Simulation summary

At the DFT-HSE06 level, the C_O-Sr_Zr complex in baddeleyite (zirconia) (charge +1, spin 1/2, on the O site with 3 Zr at a mean 2.09 Å, about C1 symmetry, nucleus: Zr with 6 O at 2.00 to 2.30 Å and 1 C at 2.43 Å, 2.43 Å from the atom with the most spin) (remark: this charge is never the stable one; the isotropic part is numerically unsure by about 3 MHz; the isotropic part lacks core polarization) shows a ⁹¹Zr Fermi contact term A_iso of -26.1 MHz.
At the r²SCAN+rVV10 level, HfSSe (Se-Hf-S from the top) on GaSe in the AbbA BaC stacking (sites lettered from the bottom, anions in capitals, strained to a common lattice) (remark: not checked against measurements) shows an E_VBM − E_vac (top-side vacuum, k at 0.17 of Γ→K) of -6.098 eV, a fraction of the VBM state localized on layer 1 from the bottom of 88 %, a fraction of the VBM state localized on layer 2 from the bottom of 12 %, a conduction band minimum at M relative to the top vacuum level of -5.006 eV, a projected weight of the lowest-energy conduction band state on layer 1 from the bottom of 1 % and a projected weight of the lowest-energy conduction band state on layer 2 from the bottom of 99 %.
According to r²SCAN+rVV10, a surface F atom (bonded to Si, and to Zr of the adsorbate; level with the adsorbate-free surface's top heavy atom) beside reacted ZrCl4 (split into Cl3FZr (with F from the slab, on F) and Cl (on Si)) on F-terminated Si(111) (one F per top-layer Si atom) (coverage 0.87 per nm²) (remark: an idealized termination; other products may be lower) has an interatomic distance between bonded F and Si atoms of 1.65 Å and a F–Zr bond length to the adsorbate of 2.54 Å.
According to LDA on r²SCAN+rVV10 geometries, a free-standing (111) film of 6 cation layers cut from polar orthorhombic (Pca21) Hf0.5Zr0.5O2 (polar axis c, Hf and Zr in alternate planes, with 1 × (OH⁻ added on the positive face and H⁺ added on the negative face), doped with 2 Gd for Hf and 1 O vacancy per 45 Å² cell, dopants in the middle layers) (remark: not checked against measurements; the doped film is only metastable) has a ΔE_sol (host + bixbyite Gd₂O₃ → doped host + monoclinic HfO₂) of 0.092 eV per Gd.
At the HSE06-D3(BJ)//r²SCAN+rVV10 with a ωB97M-V cluster correction level, the etch step (*N)2(*NH)SiH + HF(g) → (*N)2(*NH)SiF + H2(g) (HF replacing H) on β-Si₃N₄(0001) surface with 6.0 Si-H and 6.0 NH groups per nm² (1.50 nm² cell) (remark: r2SCAN+rVV10 missed its lab check on barriers) shows an activation barrier relative to the adsorbed reactants of 1.73 eV, a barrier height relative to the separated reactants of 1.27 eV and a ΔE‡_rev (adsorbed products → TS) of 2.87 eV.
According to DFT-PBEsol, the band of the symmetric C-H stretch of CH3 bonded to Al (2 modes per cell) at the reacting site before the step O-H* + O-AlMe2* → (O)2AlMe* + CH4 (earlier: AlMe3 monomer binds at O-H and loses Me as CH4) on amorphous InGaZnO₄ with a surface OH density of 6.9 nm⁻² (1.2 nm² cell) (remark: not checked against measurements; one small patch, and a learned potential made the glass; rough, from few k-points) has an IIR per cell (in-plane, x + y) of 66 km/mol.
At the RPBE level, an isolated Ag adatom on the bare ZrN(100) surface (remark: the same calculation in r2SCAN+rVV10 missed its lab check on metal adatoms; the program warned about an electronic state) shows an E_ads (vs. isolated atom, negative = bound) of -1.495 eV.
According to HSE06 on r²SCAN geometries, zinc oxide (ZnO) [P6₃mc] (wurtzite structure, in hydrostatic tension) (remark: not checked against measurements) has an ideal isotropic tensile strength (estimated at the strain where the r2SCAN stress peaks) of 21.7 GPa.
According to HSE06-D3(BJ)//r²SCAN+rVV10, the reaction O-H* + Hf(NEtMe)4 → O-Hf(NEtMe)3* + HNEtMe (first ligand exchange) on hydroxylated m-HfO₂(1̄11) (2.3 terminal OH, 2.3 bridging OH and 2.3 H₂O nm⁻²) (1.31 nm² cell) (remark: r2SCAN+rVV10 missed its lab check on barriers; other bonds change too) has an energy barrier relative to the adsorbed reactants of 0.07 eV.
At the DFT-PBEsol level, Hf on B's site next to a vacancy of B in BN [F-43m] (in the lowest form on its migration path) (remark: not checked against measurements) shows a lowest principal value of the elastic dipole tensor for q = -2, EF = E_VBM (positive = expansive) of 14.1 eV, a middle eigenvalue of the elastic dipole tensor, charge state -2, EF at the valence band maximum (positive for lattice expansion) of 44.6 eV and a largest principal value of the elastic dipole tensor in charge state -2 with the Fermi level at the VBM (positive for lattice expansion) of 55.4 eV.
At the harmonic transition-state theory on optB88-vdW//rev-vdW-DF2 level, Al(CH₃)ClI* splitting into AlClI* and CH₃* on the (110) facet of D0₂₃-ZrAl₃, Al-terminated (remark: the same calculation in rev-vdW-DF2 missed its lab check on barriers) shows a log10(kf/s⁻¹) at 200 °C of 9.4, a log10(kf/s⁻¹) at 300 °C of 9.9, a log10(kf/s⁻¹) at 400 °C of 10.2, a log10 of the reverse reaction rate per site in s⁻¹ at unit coverages and 300 °C of 11.3 and a log10 γ at 300 °C, γ = reaction probability per gas-surface collision of 0.0.
According to r²SCAN+rVV10, a short-circuited capacitor of tetragonal P4mm KNbO₃(001) with Ni-terminated NiAl(001) electrodes (16 cation planes thick, ending in NbO2 below and KO above, CsCl-type NiAl strained to fit the film, abrupt single-domain model, polarized toward the top interface, reached by spontaneous reversal from the opposite polarity, planes counted from the interface that the polarization points away from) (remark: not checked against measurements) has a Bader charge averaged over the cations in cation plane 7 of 2.85 e, a Bader charge averaged over the cations in cation plane 8 of 0.83 e, a Bader charge averaged over the cations in cation plane 9 of 2.85 e, a Bader charge averaged over the cations in cation plane 10 of 0.83 e, a Bader charge averaged over the cations in cation plane 11 of 2.85 e and a Bader charge averaged over the cations in cation plane 12 of 0.83 e.
At the RPBE on rescaled r²SCAN geometries level, Cl trapped at a vacancy of Si in CoSi [P213] (Cl next to 7 Co and 3 Si, including the vacancy's formation, Cl taken from HCl with release of H2, removed Si referred to the pure element) (remark: not checked against measurements) shows a solution energy E_sol excluding zero-point energy of 5.54 eV and a solution energy including r2SCAN zero-point energy of 5.54 eV.
According to r²SCAN+rVV10, a bilayer of WSSe (Se-W-S from the bottom) on WSSe (S-W-Se from the bottom) with its upper layer shifted 1/6 of the cell's long diagonal from AbA AbA stacking (under a vertical pressure of 8 GPa, sites lettered from the bottom, anions in capitals, AbA BcB is at 1/3) (remark: not checked against measurements) has a H − H(AbA BcB) of 173.73 meV per unit cell, a d_int (distance between the layers' facing atomic planes) of 3.079 Å and a ΔV (top vacuum − bottom vacuum) of -22.3 mV.
According to r²SCAN on r²SCAN+rVV10 geometries, the adsorbed product of the step RuCp2 → C10H9Ru* + H* (RuCp2 dissociates at a C-H bond of a ring) on (2×2) phase of fcc-site O on Pt(111) at 1/4 ML coverage (coverage 0.94 per nm²) (remark: the program warned about the relaxation's electronic state; the product may have lower forms) has a work function of the adsorbate-covered surface of 3.59 eV.
At the transition-state theory on r²SCAN+rVV10 level, the reaction Si-C + H2S → Si-SH + H-C of one molecule with one Si-C bond in amorphous silicon oxycarbide with 9% C and no H (modelled as Si42C10O64) (at one 1.93 Å bond picked as typical, with the attacked Si bonded to 2 O and 2 C, and the leaving C to 4 Si at angles of 108°, 111° and 127° to the bond) (remark: not checked against measurements; the glass is a bond-switching model; rough, as the saddle's unstable mode wasn't resolved; no tunnelling or back reaction) shows a pre-exponential factor including the ZPE term at 25 °C (log10 of the value in s⁻¹) of 9.1, a common logarithm of the rate constant in s⁻¹ at T = 400 °C, given a molecule neighboring the bond of -15.9, a log10 of the reaction rate per bond in s⁻¹ at 400 °C, in equilibrium with the gas at 1 bar of -19.3, a pre-exponential factor including the ZPE term at 400 °C (log10 of the value in s⁻¹) of 9.6, a common logarithm of the rate constant in s⁻¹ at T = 900 °C, given a molecule neighboring the bond of -5.0 and a log10 of the reaction rate per bond in s⁻¹ at 900 °C, in equilibrium with the gas at 1 bar of -9.3.